{"compound": "amorphous indium gallium oxide with an atomic In:Ga ratio of 1:2", "system": "random O atom, defect-free", "method": "r²SCAN with half a core hole", "remark": "such values missed their lab check; a learned potential made the glass", "1-standard-deviation spread in the center of gravity of the O K-edge absorption spectrum over 64 sites [eV]": 0.37, "mean O K-edge centroid energy for O bonded to 3 Ga (12 sites, 528–548 eV window, 1 eV broadening, calibrated against the experimental ZnO peak) [eV]": 539.40, "E_centroid (O K-edge XAS, 528–548 eV, 1 eV broadening, calibrated to expt. ZnO peak, avg. of the 16 sites bonded to 2 In + 1 Ga) [eV]": 538.75, "E_centroid (O K-edge XAS, 528–548 eV, 1 eV broadening, calibrated to expt. ZnO peak, avg. of the 8 sites bonded to 2 In + 2 Ga) [eV]": 538.86, "E_centroid (O K-edge XAS, 528–548 eV, 1 eV broadening, calibrated to expt. ZnO peak, avg. of the 4 sites bonded to 3 In + 1 Ga) [eV]": 538.81, "E_centroid (O K-edge XAS, 528–548 eV, 1 eV broadening, calibrated to expt. ZnO peak, avg. of the 21 sites bonded to 1 In + 2 Ga) [eV]": 539.17}
{"compound": "amorphous indium gallium oxide with an atomic In:Ga ratio of 3:1", "system": "O atom (of those within 4 Å) whose 1s level changes most at an O vacancy (charge +2)", "method": "r²SCAN with half a core hole", "remark": "such values missed their lab check; a learned potential made the glass; some sites aren't minima in HSE06; some sites include a lasting rearrangement of the glass", "1-standard-deviation spread in the center of gravity of the O K-edge absorption spectrum over 35 sites [eV]": 0.35, "E_centroid (O K-edge XAS, 528–548 eV, 1 eV broadening, calibrated to expt. ZnO peak, avg. of the 7 sites bonded to 2 In + 1 Ga) [eV]": 538.73, "E_centroid (O K-edge XAS, 528–548 eV, 1 eV broadening, calibrated to expt. ZnO peak, avg. of the 6 sites bonded to 2 In + 2 Ga) [eV]": 538.72, "mean O K-edge centroid energy for O bonded to 3 In (6 sites, 528–548 eV window, 1 eV broadening, calibrated against the experimental ZnO peak) [eV]": 538.39, "E_centroid (O K-edge XAS, 528–548 eV, 1 eV broadening, calibrated to expt. ZnO peak, avg. of the 6 sites bonded to 3 In + 1 Ga) [eV]": 538.44, "mean O K-edge centroid energy for O bonded to 4 In (8 sites, 528–548 eV window, 1 eV broadening, calibrated against the experimental ZnO peak) [eV]": 538.11}